First-principles data

At the SOGGA level, a (001) slab of Nb3Ga2C in P4132 (8.8 Å thin film) shows a calculated energy band gap of 0.0 eV. At the PBEsol level, a neutral C interstitial in Ti2FeCoSb2 in I-42d (24-atom cell, from the pure elements) shows an E_f of 1.6 eV. According to r2SCAN, Pd_Rh in YbRh2Si2 (ytterbium rhodium silicide) in I4/mmm (1 out of 10) has a cell length a of 4.038 angstrom, an average bond length at the dopant site (4 nearest neighbors) of 2.434 angstrom and a lattice volume change on a per-atom basis of 0.276 %. At the PBEsol level, a (010) slab of Ge2SeTe in Cm (6.1 Å thin film) shows an E_vac − E_VBM of 4.8 eV. According to HSE06, a (110) slab of Y3Te2Se in I4/mmm (5.9 Å thin film) has a calculated energy band gap of 0.0 eV. According to LDA, Ni3Al2AgCu9 in Cm (remark: doubtful: it includes the strain energy of another functional's geometry) has a formation energy of 0.0 eV per atom. According to BEEF-vdW, TaV3Cu2 in Amm2 has an average DOS within approximately ±0.4 eV of the Fermi level of 0.957 states/eV per atom and a V2Cu–Ta2Cu mixing energy (Fmmm endmembers as reference) of 25.78 meV/atom. At the r2SCAN level, IrRhCoNi in R3m (remark: doubtful) shows a formation energy of 0.1 eV per atom. According to HSE06, a (10-10) slab of Sc4Ni2ZnGa in R-3m (3.9 Å thin film) has an average DOS within approximately ±0.2 eV of the Fermi level of 0.744 states/eV per atom. At the HSEsol level, a (110) slab of CrPd3Au in C2/c (8.6 Å thin film) (remark: not the ground state) shows a magnetization M of 0.8 μB/atom. According to PBEsol+U+SOC, CrAsS4 in C2/m has a maximum local spin moment of 3.196 Bohr magnetons and a maximum on-site orbital magnetic moment (absolute value) of 0.022 Bohr magnetons. According to HSE06, a (11-20) slab of InGa4P2Sb3 in R3m (4.2 Å thin film) (remark: doubtful: it includes the strain energy of another functional's geometry) has a surface energy of 0.4 J m-2. According to rVV10, I_Se (site 2 of 4) in In5Ga3Te4Se4 in P3m1 (1 out of 12) has a substitutional energy of 0.3 eV. At the LDA level, Zr4RhCo in I422 shows an average DOS within approximately ±0.4 eV of the Fermi level of 1.220 states/eV per atom. At the r2SCAN+rVV10 level, Ba3Lu2O6 in I4/mmm shows an atomic volume of 18 Å3/atom. At the LAK level, D019 WIr3 in P63/mmc shows an average DOS within approximately ±0.4 eV of the Fermi level of 0.539 states/eV per atom. According to optB88-vdW, the (100) surface of Pd2CuIn in I4/mmm (8.1 Å film) (remark: doubtful: it includes the strain energy of another functional's geometry) has a surface energy of 1.4 J m-2. According to PBEsol, the (100) surface of MnFeCoNi in I-4m2 (6.9 Å film) (remark: doubtful) has a surface energy of 2.8 J m-2. At the PET-OMat-S (machine-learned potential) level, MnAu8Cu2 in C2/m shows an atomic volume of 17 Å3/atom. According to HSE12, a (11-20) slab of TiTa2NbMo4 in R-3m (11.3 Å thin film) has a calculated energy band gap of 0.0 eV. According to HSE06, Rh_Al in chalcopyrite silver aluminum sulfide (1 out of 8) has a substitutional energy of 4.0 eV. According to LDA, CsNa2F3 in Immm (remark: doubtful: it includes the strain energy of another functional's geometry) has a formation energy of -2.8 eV per atom. According to vdW-DF-cx, Tl2HfBr2I4 in C2/m (remark: doubtful: it includes the strain energy of another functional's geometry) has a formation energy of -1.2 eV per atom. According to HISS, neutral Cd_Hg (site 2 of 3) in Cd2Hg3STe4 in Cm (30-atom host supercell) has a calculated largest spacing between adjacent energy levels near the Fermi level of 0.634 eV and a calculated occupied-unoccupied gap of 0.634 eV. At the r2SCAN level, a (100) slab of FePd3Cu in Cmcm (7.8 Å thin film) shows an average nearest-neighbor distance of 2.549 angstrom, a slab thickness between the outermost nuclei of 5.905 angstrom and a smallest interatomic separation of 2.509 angstrom. According to vdW-DF, a (101) slab of CrIr in P4/mmm (4.3 Å thin film) has an electron work function of 4.8 eV. According to r2SCAN, FrKAg2Te2 in P-3m1 has a cell length a of 4.826 angstrom and a c of 10.53 angstrom. At the PBEsol level, a (110) slab of ScTiIrNi in F-43m (4.4 Å thin film) shows an electron work function of 3.7 eV. According to PET-OMAD-S (machine-learned potential), Pt_Au in Mg3Au2Zn in P4/mmm (1 out of 16) has a substitutional energy of -0.4 eV. According to PBEsol, the (11-20) surface of La2FeSnO6 in R-3 (11.6 Å film) (remark: not the ground state) has a magnetization M of 0.4 μB/atom. According to PBEsol, a (010) slab of ZrSSe in Pnma (7.7 Å thin film) has a calculated min. direct gap of 0.889 eV. At the PBEsol level, Zn3HgSe2Te2 in Cm shows a hole eff. mass (directional harmonic avg.) of 0.122 m0 and a Hg2SeTe–Zn2SeTe mixing energy (I-42m endmembers as reference) of 8.356 meV/atom.